Within PBEsol ΔSCF on r2SCAN+rVV10 geometries, a Cl atom (bonded to W, and to Hf of the surface) of intact adsorbed WCl6 on amorphous HfO2 with 6.7 OH groups/nm² (surface coverage 0.84 nm⁻²) (remark: not checked against measurements; one small patch, and a learned potential made the glass; at best metastable, as a reacted form is lower; a bond of the surface opens) is found to have a Cl 2p3/2 binding energy shift relative to Cl bonded to W in gas-phase WCl6 of -3.19 eV. A Cl atom (bonded to Ti of the surface) of reacted SiMe2Cl2 (split into C2H6ClSi (on Si and Ti) and Cl (on Ti)) on bare TiSi2 (001) substrate (C54 phase) (surface coverage 0.64 nm⁻²) was studied in r2SCAN ΔSCF on r2SCAN+rVV10 geometries (remark: not checked against measurements; the thin slab distorts; the surface is metastable, as it has a lower form; other products may be lower), where its core-level Cl 2p3/2 binding-energy shift (relative to Cl bonded to Si in gaseous SiMe2Cl2, after adding the adsorbate-free surface's work function) equals -3.91 eV, its initial-state part of the Cl 2p3/2 shift (relative to Cl bonded to Si in gaseous SiMe2Cl2, after adding the adsorbate-free surface's work function) equals -1.10 eV and its final-state (screening) part of the Cl 2p3/2 shift (relative to Cl bonded to Si in gaseous SiMe2Cl2, after adding the adsorbate-free surface's work function) equals -2.81 eV. A Cl atom (in Cl3MoO; bonded to Mo, and to 2 Rh of the surface) of the adsorbed product of the step MoOCl4 → MoOCl3* + Cl* on clean (111) surface of rhodium (surface coverage 1.01 nm⁻²) was studied in RPBE ΔSCF on r2SCAN+rVV10 geometries (remark: not checked against measurements; the product may have lower forms), where its Cl 2p3/2 BE shift (after adding the work function of the surface without adsorbates, reference: Cl attached to Mo in MoOCl4 vapor) equals -2.09 eV.